crystal	symmetry	case	functional	remark	result
rhombohedral ordered Ca2Ge0.5Si0.5	R-3m	holes	HSE06 with spin–orbit coupling	-	S (300 K, doping 1e+18 cm⁻³) 831 μV K⁻¹; S (300 K, doping 1e+19 cm⁻³) 633 μV K⁻¹; S (300 K, doping 1e+20 cm⁻³) 435 μV K⁻¹; S (300 K, doping 1e+21 cm⁻³) 240 μV K⁻¹
Ba3ScTe5	P63/mcm	holes	r2SCAN with spin–orbit coupling	The undoped crystal's own electrons and holes change the coefficient by 10 μV/K or more up to 10²⁰ per cm³ at 300 K, up to 10²¹ at 600 K and up to 10²¹ at 900 K, and the second set's often at heavier doping and lower temperature too. Those values, of which some even have their sign reversed, hang on the overlap, and on giving electrons and holes the same relaxation time. r2SCAN can close a real gap. HSE06 gives these bands no gap	S (300 K, doping 1e+18 cm⁻³) -3 μV K⁻¹; S (300 K, doping 1e+19 cm⁻³) -3 μV K⁻¹; S (300 K, doping 1e+20 cm⁻³) -3 μV K⁻¹; S (300 K, doping 1e+21 cm⁻³) 0 μV K⁻¹
Ba4Bi2O	P21/m	holes	r2SCAN with spin–orbit coupling	The undoped crystal's own electrons and holes change the coefficient by 10 μV/K or more up to 10¹⁸ per cm³ at 600 K and up to 10¹⁹ at 900 K, and the second set's often at heavier doping and lower temperature too. Those values hang on the gap, and on giving electrons and holes the same relaxation time. r2SCAN usually makes a gap too narrow. HSE06 gives these bands a gap of 0.61 eV	S (300 K, doping 1e+21 cm⁻³) 23 μV K⁻¹
orthorhombic In4Cu3Sr8N5	Immm	mobile electrons	r2SCAN with spin–orbit coupling	The undoped crystal's own electrons and holes change the coefficient by 10 μV/K or more up to 10²¹ per cm³ at 300 K, up to 10²¹ at 600 K and up to 10²¹ at 900 K, and the second set's often at heavier doping and lower temperature too. Those values, of which some even have their sign reversed, hang on the overlap, and on giving electrons and holes the same relaxation time. r2SCAN can close a real gap	S (300 K, doping 1e+18 cm⁻³) -10 μV K⁻¹; S (300 K, doping 1e+19 cm⁻³) -11 μV K⁻¹; S (300 K, doping 1e+20 cm⁻³) -13 μV K⁻¹; S (300 K, doping 1e+21 cm⁻³) 10 μV K⁻¹
Cu2MgSnSe4	I-42m	holes	HSE06 with spin–orbit coupling	-	S (300 K, doping 1e+18 cm⁻³) 510 μV K⁻¹; S (300 K, doping 1e+19 cm⁻³) 315 μV K⁻¹; S (300 K, doping 1e+20 cm⁻³) 144 μV K⁻¹; S (300 K, doping 1e+21 cm⁻³) 60 μV K⁻¹
Pb4TiO6	Cc	electrons	HSE06 with spin–orbit coupling	-	S (300 K, doping 1e+21 cm⁻³) -37 μV K⁻¹
tetragonal AlSr3HO4	I4/mcm	mobile electrons	HSE06 with spin–orbit coupling	-	S (300 K, doping 1e+18 cm⁻³) -675 μV K⁻¹; S (300 K, doping 1e+19 cm⁻³) -478 μV K⁻¹; S (300 K, doping 1e+20 cm⁻³) -288 μV K⁻¹; S (300 K, doping 1e+21 cm⁻³) -126 μV K⁻¹
monoclinic magnesium ultraphosphate	P21/c	mobile electrons	r2SCAN with spin–orbit coupling	-	S (300 K, doping 1e+18 cm⁻³) -420 μV K⁻¹; S (300 K, doping 1e+19 cm⁻³) -228 μV K⁻¹; S (300 K, doping 1e+20 cm⁻³) -76 μV K⁻¹
hexagonal Ir3ErB2	P6/mmm	holes	DFT-HSE06	-	S (300 K, doping 1e+18 cm⁻³) -4 μV K⁻¹; S (300 K, doping 1e+19 cm⁻³) -4 μV K⁻¹; S (300 K, doping 1e+20 cm⁻³) -4 μV K⁻¹; S (300 K, doping 1e+21 cm⁻³) -4 μV K⁻¹
hexagonal GaInZn4O7	P63/mmc	holes	HSE06 with spin–orbit coupling	-	S (300 K, doping 1e+18 cm⁻³) 675 μV K⁻¹; S (300 K, doping 1e+19 cm⁻³) 477 μV K⁻¹; S (300 K, doping 1e+20 cm⁻³) 283 μV K⁻¹; S (300 K, doping 1e+21 cm⁻³) 102 μV K⁻¹
BaCu2P4	Fddd	holes	HSE06 with spin–orbit coupling	-	S (300 K, doping 1e+19 cm⁻³) 2 μV K⁻¹
Al5C3N	P63/mmc	electrons	HSE06 with spin–orbit coupling	-	S (300 K, doping 1e+18 cm⁻³) -468 μV K⁻¹; S (300 K, doping 1e+19 cm⁻³) -273 μV K⁻¹; S (300 K, doping 1e+20 cm⁻³) -108 μV K⁻¹